Computed values

PBEsol predicts that Cd3Sn2Se2Te3 (C2/m) (biaxially strained by -1.5% in the (001) plane) has a volume of 26.2 A^3/atom.
r2SCAN+D3(BJ) gives P4S9 (P21/c) (-2% uniaxial strain along [100]) (remark: doubtful: the k-points may have missed a band edge, or a crossing of bands) an electron effective mass m* of 1.39 m_e.
PET-OMat-S (machine-learned potential) predicts that AgAuNiSb (P3m1) has a lowest optical phonon frequency at Γ (imaginary shown as negative) of 23.60 cm⁻¹.
PBEsol gives Al2MoO6 (P-31m) a C13 of 162.4 GPa, a C33 of 412.9 GPa, a C44 of 211.0 GPa, a ν (Hill average) of 0.226, a speed of sound (longitudinal, polycrystalline) of 9.841 km s⁻¹ and a vt (polycrystal) of 5.853 km s⁻¹.
MACE-MPA-0 (machine-learned potential) gives tantalum nickel arsenide (TaNi6As) (P4/mmm) (remark: without LO-TO splitting) a maximum zone-center phonon frequency (no LO-TO splitting) of 234 cm⁻¹.
GLLB-SC predicts that KGaBr6 (P1) (-3% uniaxial strain along [001]) has a computed minimum direct band gap of 3.876 eV.
HSE06 gives Hg3Zn5S6Te2 (P3m1) a volume of 24.3 A^3/atom.
MACE-MPA-0 (machine-learned potential) predicts that strontium magnesium telluride (Sr4MgTe5) (I4/mmm) has a bulk elastic modulus of 36 GPa.